DFT results

Compound & Space group & measured & Theory & Remark & Formation energy from the elements [eV/atom] \\
\hline
Ti2MoS2Se4 & P3m1 & - & DFT (LDA) & doubtful: it includes the strain energy of another functional's geometry & -1.01 \\
ZnSnO3 & R3c & - & DFT-PBE & - & -1.52 \\
Janus SnSSe & P3m1 & - & DFT (LDA) & - & -0.40 \\
beta1-NiZn & P4/mmm & - & DFT-PBE & - & -0.25 \\
Co2Ni7Cu19 & P4mm & - & DFT-PBE & - & 0.03 \\
In4PSb3 & Cm & - & DFT-PBEsol & - & -0.06 \\
La2LuScO6 & Cm & - & SevenNet-l3i5 (machine-learned potential) & - & -3.48 \\
PtSSe & P3m1 & - & optB86b-vdW & - & -0.42 \\
Mn5FeSn2 & Amm2 & - & DFT-PBE & doubtful: it includes the strain energy of another functional's geometry & 0.24 \\
Sn2BiTaO6 & R-3 & - & DFT (LDA) & doubtful: it includes the strain energy of another functional's geometry & -2.00 \\
CaNbAsO6 & P312 & - & MACE-MPA-0 (machine-learned potential) & - & -2.38 \\
In4ScAlN6 & P3m1 & - & PET-MAD-S 1.6 (machine-learned potential) & - & -0.61 \\
HfTa5N6 & P-6m2 & - & PW91 & doubtful: it includes the strain energy of another functional's geometry & -1.20 \\
CsKPtF6 & F-43m & - & DFT (LDA) & - & -2.34 \\
HfZr3C4 & Pm-3m & - & optB88-vdW & doubtful: it includes the strain energy of another functional's geometry & -1.07 \\
TaWMoP3 & Amm2 & - & DFT-PBEsol & - & -0.75 \\
rhombohedral BaTiO3 & R3m & BaTiO3 (P4mm): formation enthalpy -1659.8 kJ/mol (298 K) & SevenNet-l3i5 (machine-learned potential) & - & -3.09 \\
In2PAs & Pmn2_1 & - & PET-OMat-S+D3(BJ) (machine-learned potential) & - & -0.17 \\
ZrTiNb2Si4 & Pmm2 & - & DFT-r2SCAN & - & -0.45 \\
NbWS4 & Cm & - & optB86b-vdW & doubtful: it includes the strain energy of another functional's geometry & -1.11 \\
HfGe2SiO8 & P2/m & - & SevenNet-l3i5 (machine-learned potential) & - & -2.27 \\
Re2WTaTe8 & Pm & - & rev-vdW-DF2 & doubtful: it includes the strain energy of another functional's geometry & -0.10 \\
ZnAu2PbSn2 & R3m & - & DFT-r2SCAN & - & -0.10 \\
MgCoAu & Amm2 & - & DFT-PBEsol & doubtful: it includes the strain energy of another functional's geometry & 0.01 \\